tetragonal CaFe4B4 (calcium iron boride) (space group P42/n, #86), (110) face; r2SCAN meta-GGA; vacuum work function: 2.7 eV
trigonal Sc3Sb2S (space group P-3m1, #164), (10-12) face; r2SCAN meta-GGA; vacuum work function: 3.7 eV
orthorhombic intermetallic Gd3Os (space group Pnma, #62), (100) face; r2SCAN meta-GGA; vacuum work function: 2.8 eV
ε-Cu3Sn (space group Pmmn, #59), (021) face; r2SCAN meta-GGA; vacuum work function: 4.5 eV
orthorhombic Nb3N2 (niobium nitride) (space group Immm, #71), (001) face; r2SCAN meta-GGA; vacuum work function: 3.4 eV
orthorhombic intermetallic Au3InBi2 (space group Cmcm, #63), (010) face; r2SCAN meta-GGA; vacuum work function: 4.1 eV
Ti3MoRh (space group Cmcm), (100) surface; r2SCAN meta-GGA; vacuum work function: 4.4 eV
hexagonal Sr3TlN (strontium thallium nitride) (space group P63/mmc, #194), (11-20) face; r2SCAN+rVV10; vacuum work function: 2.8 eV
monoclinic V2Cr2C3 (vanadium chromium carbide) (space group C2/m, #12), (101) face; r2SCAN meta-GGA; vacuum work function: 4.2 eV
tetragonal BaAl3Si (barium aluminum silicide) (space group I4mm, #107), (110) face; r2SCAN meta-GGA; vacuum work function: 3.4 eV
orthorhombic FeCoSi (iron cobalt silicide) (space group Pnma, #62), (210) face; r2SCAN meta-GGA; vacuum work function: 4.7 eV
tetragonal Mo2MnB2 (molybdenum manganese boride) (space group P4/mbm, #127), (221) face; r2SCAN meta-GGA; vacuum work function: 4.5 eV
tetragonal intermetallic ZrNi15Sn4 (space group P4/mmm, #123), (115) face, spin-restricted; r2SCAN meta-GGA; vacuum work function: 4.7 eV
ScCo4Ge6 (space group I-42m), (001) surface, no spin; r2SCAN meta-GGA; vacuum work function: 5.1 eV
Mn2Ga3 (space group P-3m1), (11-20) surface; r2SCAN meta-GGA; vacuum work function: 4.5 eV
orthorhombic Ti4Cr2Ge5 (titanium chromium germanide) (space group Ibam, #72), (100) face; r2SCAN meta-GGA; vacuum work function: 4.4 eV